TiNb, (110) slab, ~10 Å thick, outermost Nb replaced by Al by HSE06 -> calculated bandgap energy 0.00 eV
triclinic Sr6Ag6Zn15Ga [P1, #1] by PBEsol -> DOS within ~0.4 eV of E_F 0.452 states/eV per atom